DFT results

With r2SCAN meta-GGA, we obtain for orthorhombic Ge5La2Rh3 [Ibam, No. 72] a field gradient Vzz (La) of -2.34 ×10²¹ V/m², a field gradient's asymmetry (La) of 0.60, a quadrupole coupling size (La) of 11.7 MHz and a highest NQR line (La) of 2.40 MHz. With r2SCAN meta-GGA, we obtain for monoclinic CTeY4 [C2/c, No. 15] a field gradient Vzz (C) of -1.05 ×10²¹ V/m², a field gradient's asymmetry (C) of 0.08, a field gradient Vzz (Te) of -4.25 ×10²¹ V/m² and a field gradient's asymmetry (Te) of 0.05. With r2SCAN meta-GGA, we obtain for SrZn2Al5 [Immm] a field gradient Vzz (Sr) of 1.48 ×10²¹ V/m², a field gradient's asymmetry (Sr) of 1, a quadrupole coupling size (Sr) of 10.9 MHz, a highest NQR line (Sr) of 1.66 MHz, a field gradient Vzz (Zn) of 1.33 ×10²¹ V/m² and a field gradient's asymmetry (Zn) of 0.63. With r2SCAN+rVV10, we obtain for Na2LiSbCl6 [R3] a field gradient Vzz (Li) of 0.013 ×10²¹ V/m², a field gradient's asymmetry (Li) of 0.00, a quadrupole coupling size (Li) of 0.013 MHz, a highest NQR line (Li) of 0.006 MHz, a field gradient Vzz (Sb) of -0.074 ×10²¹ V/m² and a field gradient's asymmetry (Sb) of 0.00. With r2SCAN+U+rVV10, we obtain for monoclinic Br6CrIn2Rb [P2_1/c, No. 14] a field gradient Vzz (Rb) of -2.94 ×10²¹ V/m², a field gradient's asymmetry (Rb) of 0.79, a quadrupole coupling size (Rb) of 9.48 MHz, a highest NQR line (Rb) of 5.21 MHz, a field gradient Vzz (In) of 2.00 ×10²¹ V/m² and a field gradient's asymmetry (In) of 0.13. With r2SCAN+U+rVV10, we obtain for trigonal Br6CsVY [P312, No. 149] a field gradient Vzz (V) of -0.171 ×10²¹ V/m², a field gradient's asymmetry (V) of 0.00, a quadrupole coupling size (V) of 0.215 MHz, a highest NQR line (V) of 0.046 MHz, a field gradient Vzz (Br) of -11.7 ×10²¹ V/m² and a field gradient's asymmetry (Br) of 0.48. With r2SCAN meta-GGA, we obtain for tetragonal CrO16Rh3Sr8 [I-42m, No. 121] a field gradient Vzz (Cr) of -1.17 ×10²¹ V/m², a field gradient's asymmetry (Cr) of 0.00, a quadrupole coupling size (Cr) of 4.23 MHz and a highest NQR line (Cr) of 2.12 MHz. With r2SCAN+rVV10, we obtain for RaSr4Cl10 [R-3m] a field gradient Vzz (Ra) of 1.15 ×10²¹ V/m² and a field gradient's asymmetry (Ra) of 0.00. With r2SCAN meta-GGA, we obtain for La2Zn5Ge [Cmcm] a field gradient Vzz (Ge) of -5.15 ×10²¹ V/m², a field gradient's asymmetry (Ge) of 0.14, a quadrupole coupling size (Ge) of 24.4 MHz and a highest NQR line (Ge) of 4.06 MHz. With r2SCAN meta-GGA, we obtain for orthorhombic AgAl3Au2CaY2 [Amm2, No. 38] a field gradient Vzz (Ag) of -6.46 ×10²¹ V/m² and a field gradient's asymmetry (Ag) of 0.33. Calculations on monoclinic GeLa2NiO6 [P2_1/c, No. 14] with r2SCAN+U yield a field gradient Vzz (La) of -10.8 ×10²¹ V/m², a field gradient's asymmetry (La) of 0.16, a quadrupole coupling size (La) of 54.0 MHz, a highest NQR line (La) of 11.6 MHz, a field gradient Vzz (Ni) of -0.124 ×10²¹ V/m² and a field gradient's asymmetry (Ni) of 1. With r2SCAN+rVV10, we obtain for triclinic C18H10F2N2O4 [P-1, No. 2] a field gradient Vzz (N) of -7.97 ×10²¹ V/m², a field gradient's asymmetry (N) of 0.27, a quadrupole coupling size (N) of 3.94 MHz, a highest NQR line (N) of 3.22 MHz, a field gradient Vzz (F) of 28.3 ×10²¹ V/m² and a field gradient's asymmetry (F) of 0.15. With r2SCAN+rVV10, we obtain for hexagonal Cl8OsRb3 [P6_3mc, No. 186] a field gradient Vzz (Rb) of -5.77 ×10²¹ V/m², a field gradient's asymmetry (Rb) of 0.06, a quadrupole coupling size (Rb) of 18.6 MHz and a highest NQR line (Rb) of 9.32 MHz. Calculations on monoclinic CH4LaNaO7P2 [P2_1/c, No. 14] with r2SCAN+rVV10 yield a field gradient Vzz (Na) of -0.90 ×10²¹ V/m², a field gradient's asymmetry (Na) of 0.83, a quadrupole coupling size (Na) of 2.25 MHz, a highest NQR line (Na) of 1.25 MHz, a field gradient Vzz (La) of 8.35 ×10²¹ V/m² and a field gradient's asymmetry (La) of 0.18. With r2SCAN+rVV10, we obtain for monoclinic AsLa4SiTe2 [P2/m, No. 10] a field gradient Vzz (Si) of 0.41 ×10²¹ V/m², a field gradient's asymmetry (Si) of 0.07, a field gradient Vzz (As) of 1.24 ×10²¹ V/m², a field gradient's asymmetry (As) of 0.68, a quadrupole coupling size (As) of 9.32 MHz and a highest NQR line (As) of 5.01 MHz. Calculations on tetragonal Bi2CaIn [P4/mmm, No. 123] with r2SCAN+rVV10 yield a field gradient Vzz (Ca) of -0.67 ×10²¹ V/m², a field gradient's asymmetry (Ca) of 0.00, a quadrupole coupling size (Ca) of 0.663 MHz, a highest NQR line (Ca) of 0.142 MHz, a field gradient Vzz (In) of 3.50 ×10²¹ V/m² and a field gradient's asymmetry (In) of 0.00.